monoclinic Tl₂SmP₂S₇ (#15)
functional: r²SCAN+rVV10
mean Bader charge (Tl): 0.70 e
mean Bader charge (Sm): 1.97 e
mean Bader charge (P): 1.52 e
mean Bader charge (S): -0.91 e

rhombohedral Th₃CmO₈ (#166)
functional: r²SCAN
sizes of spin moments (with spin-orbit coupling, Cm): 5.67 μB
net spin moment (with spin-orbit coupling): 5.82 μB per formula unit

orthorhombic BiI₂F (#71)
functional: r²SCAN+rVV10
energy above hull: 74 meV/atom
cohesive energy: 2.74 eV/atom
density: 5.68 g/cm³
formation energy with spin-orbit coupling: -1.060 eV/atom

trigonal CsNaNbBr₆ (#163)
functional: r²SCAN+rVV10
magnetisation: 0.033 T

orthorhombic CaPd₂SbH (#63)
functional: r²SCAN
nearest neighbours (Pd–H): 1.76 Å
nearest neighbours (Pd–Sb): 2.65 Å
nearest neighbours (Ca–H): 2.83 Å

trigonal YbTc₂O₈ (#164)
functional: r²SCAN+rVV10
net moment: 0.00 μB per atom

ZnC2H6 (P21/c)
functional: r²SCAN + spin-orbit coupling
valence spin splitting: 0.00 meV
valence spin splitting coefficient α: 0.00 eV Å
conduction spin splitting: 0.00 meV
conduction spin splitting coefficient α: 0.00 eV Å

hexagonal lutetium manganite (#185)
functional: r²SCAN+U
magnetisation: 0.26 T